With HSE06 ΔSCF on r2SCAN+rVV10 geometries, we obtain for a surface O atom (bonded to 2 Hf, and to Zn of the adsorbate; 1.0 Å below the adsorbate-free surface's top heavy atom) beside the adsorbed product of the step O-H* + ZnEt2 → O-ZnEt* + C2H6 on amorphous HfO₂ bearing 6.7 OH groups per square nanometer (adsorbed at a surface density of 0.84 × 10¹⁴ per cm²) (remark: its lab check passed, but had no case like this; one small patch, and a learned potential made the glass; the product may have lower forms) a core-level O 1s binding energy (from the vacuum level of the adsorbate-free surface, calibrated to one measured line) of 534.54 eV and a core-level O 1s binding-energy shift (relative to the substrate's own line) of 0.20 eV.

With r2SCAN ΔSCF on r2SCAN+rVV10 geometries, we obtain for a surface O atom (bonded to H and Si, and to In of the adsorbate; 0.1 Å above the adsorbate-free surface's top heavy atom) beside intact adsorbed InMe2(OiPr) on low-cristobalite SiO₂ (101) facet terminated by single silanols at 4.9/nm² (adsorbed at a surface density of 0.61 × 10¹⁴ per cm²) (remark: its lab check passed, but had no case like this; at best metastable, as a reacted form is lower) a core-level O 1s binding energy (from the vacuum level of the adsorbate-free surface, calibrated to one measured line) of 539.25 eV, a core-level O 1s binding-energy shift (relative to the substrate's own line) of 1.27 eV, an initial-state part of the O 1s shift (relative to the substrate's own line) of 1.10 eV and a final-state (screening) part of the O 1s shift (relative to the substrate's own line) of 0.17 eV.

Calculations on a surface O atom (bonded to H and 2 Al, and to Al of the adsorbate; donating 2 H bonds to O; 0.1 Å above the adsorbate-free surface's top heavy atom) beside the adsorbed product of the step O-AlMe(OiPr)* + H2O2 → O-Al(OMe)(OiPr)* + H2O (earlier: AlMe2(OiPr) monomer binds at O-H and loses Me as CH4) on surface-hydroxylated (0001) α-Al₂O₃ (areal density of bridging OH = 15.3 nm⁻²) (adsorbed at a surface density of 0.73 × 10¹⁴ per cm²) with PBEsol ΔSCF on r2SCAN+rVV10 geometries (remark: its lab check passed, but had no case like this; the product may have lower forms) yield a core-level O 1s binding energy (from the vacuum level of the adsorbate-free surface, calibrated to one measured line) of 536.17 eV and a core-level O 1s binding-energy shift (relative to the substrate's own line) of 1.82 eV.

With r2SCAN ΔSCF on r2SCAN+rVV10 geometries, we obtain for a surface O atom (bonded to 2 Zr, and to Hf of the adsorbate; 0.7 Å below the adsorbate-free surface's top heavy atom; one of 2 alike) beside the adsorbed product of the step O-H* + Hf(NMe2)4 → O-Hf(NMe2)3* + HNMe2 on hydroxylated (001) surface of monoclinic ZrO₂ with 7.5 bridging OH groups per nm² (adsorbed at a surface density of 0.93 × 10¹⁴ per cm²) (remark: its lab check passed, but had no case like this; the product may have lower forms) a core-level O 1s binding energy (from the vacuum level of the adsorbate-free surface, calibrated to one measured line) of 534.64 eV, a core-level O 1s binding-energy shift (relative to the substrate's own line) of -0.38 eV, an initial-state part of the O 1s shift (relative to the substrate's own line) of -0.47 eV and a final-state (screening) part of the O 1s shift (relative to the substrate's own line) of 0.09 eV.